* KGaI2 (potassium gallium iodide) (space group Cm): r2SCAN+rVV10 per-atom electron population of the occupied K(3p) states 6.0, occupied K 3p band centre relative to the VBM -13.58 eV, per-atom electron population of the occupied Ga(4s) states 1.9, occupied Ga 4s band centre relative to the VBM -3.83 eV, per-atom electron population of the occupied Ga(4p) states 1.1, per-atom electron population of the occupied I(5p) states 5.4
* Y5RuAg4 intermetallic (space group P4/mmm): r2SCAN rigidity modulus 31.4 GPa, modulus of elasticity 83.2 GPa, Poisson's ratio (μ) 0.32, ρ_calc 7.08 g cm⁻³, B 78.9 GPa, Ranganathan–Ostoja-Starzewski anisotropy index 0.05
* V2Pd3Pt4 intermetallic (space group C2/m): r2SCAN computed band gap Eg 0.00 eV
* Y3Mg3Pd2Ga intermetallic (space group P-62m): r2SCAN electronic density of states at the Fermi level N(EF) 0.77 per eV per atom
* CrCo2Ir intermetallic (space group Amm2): r2SCAN net spin moment 0.23 μ_B/atom
* Tl2CrPaSe4 (space group P2/m): r2SCAN+rVV10 magnitude of the Cr spin magnetic moment with spin-orbit coupling 3.63 Bohr magnetons, magnitude of the Pa spin magnetic moment with spin-orbit coupling 0.73 Bohr magnetons, total spin magnetization with SOC 4.93 μB per formula unit
* C22H26O4 (space group P-1): r2SCAN+rVV10 per-atom electron population of the occupied C(2p) states 2.8, occupied C 2p band centre relative to the VBM -4.63 eV, per-atom electron population of the occupied H(1s) states 0.7, occupied H 1s band centre relative to the VBM -5.12 eV, per-atom electron population of the occupied O(2p) states 4.4, occupied O 2p band centre relative to the VBM -3.98 eV
* Y4Ru2Ag intermetallic (space group R-3m): r2SCAN reflectance at 450 nm 51 %, reflectance at 550 nm 55 %, reflectance at 633 nm 58 %, reflectance at 650 nm 58 %
* BaCoP2O7 (space group P21/c): r2SCAN+U energy offset ΔE to the next same-spin valence band 0.00 eV
* Mg2AuZn intermetallic (space group Cmcm): r2SCAN atomic volume 17.9 Å3/atom
* Ce2Co15Al2 intermetallic (space group R-3m): r2SCAN average QTAIM charge of Ce 1.39 e, average QTAIM charge of Co -0.39 e, average QTAIM charge of Al 1.56 e
* C12H6O2S2 (space group P2_1/c): r2SCAN+rVV10 per-atom electron population of the occupied S(3p) states 3.8, occupied S 3p band centre relative to the VBM -4.46 eV